Simulation summary

* Al$_4$Ag$_2$LaSi (P4/nmm): r2SCAN (remark: metallic, and in good metals electrons carry most of the heat) bulk/shear modulus ratio 1.86, longitudinal acoustic velocity 5.47 km s⁻¹, shear-wave speed c$_s$ 3.06 km s⁻¹, mean acoustic wave velocity 3.41 km s⁻¹, Debye temp. 377 K, κ$_{ph}$,min 0.89 W/(m K)
* ZnY$_8$P$_3$Te$_4$ (R$\bar{3}$m): r2SCAN+rVV10 shortest Y–P bond length 2.81 Å, shortest Y–Zn bond length 2.85 Å, shortest Y–Te bond length 3.09 Å
* SnAg$_2$Cl$_4$ (I4$_1$/amd): r2SCAN+rVV10 shortest Ag–Cl bond length 2.64 Å, shortest Sn–Cl bond length 2.82 Å
* AuAgMg$_2$ (P4/mmm): r2SCAN (remark: metallic, and in good metals electrons carry most of the heat) κ$_e$ (Wiedemann–Franz, 300 K) 150 W/(m K), bulk/shear modulus ratio 2.50, longitudinal acoustic velocity 3.86 km s⁻¹, shear-wave speed c$_s$ 1.97 km s⁻¹, mean acoustic wave velocity 2.21 km s⁻¹, Debye temp. 252 K, κ$_{ph}$,min 0.64 W/(m K)
* beta-V$_4$As$_3$: r2SCAN unscreened Drude plasma frequency ħω_p 1.40 eV, lowest bare plasma energy over all polarisations 1.10 eV, energy of the lowest-lying plasmon 21.05 eV, solar absorptance of an opaque sample 50 %, visible light transmission (VLT) through a 10 nm film 27 %, hyperbolic bandwidth 0.00 eV
* UCuCsS$_3$ (Cmcm): r2SCAN+rVV10 mean Bader atomic volume of cesium 35.9 Å³, mean Bader atomic volume of copper 13.4 Å³, mean Bader atomic volume of uranium 19.3 Å³, mean Bader atomic volume of sulfur 29.3 Å³
* ordered Ba$_{0.2}$Sr$_{0.8}$Mg (P4/mmm): r2SCAN mean Bader atomic volume of barium 36.1 Å³, mean Bader atomic volume of strontium 25.9 Å³, mean Bader atomic volume of magnesium 47.9 Å³
* 4H-SiC: r2SCAN band-gap shift per unit pressure 2.0 meV/GPa, calculated volumetric deformation potential of the energy gap -0.46 eV, calculated derivative of the smallest direct gap with respect to ln V -0.71 eV, bulk modulus of elasticity 228 GPa; vs experimental value: bulk modulus 220 GPa (4H, 300 K); SiC (4H, P63mc): pressure slope of the gap 2.7 meV/GPa (7 K, indirect, N-doped, up to 5 GPa)
* PuY$_3$Ce$_2$S$_6$ (C2/m): HSE06 calculated band gap 0.00 eV
* Pt$_5$CaAs (P4/mmm): r2SCAN unscreened Drude plasma frequency ħω_p 4.44 eV, lowest bare plasma energy over all polarisations 4.11 eV, solar absorptance of an opaque sample 41 %, visible light transmission (VLT) through a 10 nm film 15 %, hyperbolic bandwidth 0.00 eV, ⟨ε$_2$^inter⟩ (800–2500 nm) 27
* Gd(TeO3)F (P21/m): r2SCAN electric field gradient V$_{zz}$ at Gd 6.35 ×10²¹ V/m², EFG asymmetry parameter η at the Gd site 0.49, magnitude of the Gd quadrupole coupling constant 195 MHz, highest zero-field quadrupole resonance frequency of the Gd nuclei 101 MHz, electric field gradient V$_{zz}$ at Te -44.0 ×10²¹ V/m², EFG asymmetry parameter η at the Te site 0.27
* Mg$_4$Ba (I4/mmm): r2SCAN Ba 5d projected DOS at the Fermi level (states/eV per Ba atom) 1.09